WC gives Sr₄AuGa in P4/mmm, No. 123 a density of electronic states g(E) within roughly 0.2 eV on either side of the Fermi level of 0.835 states/eV per atom.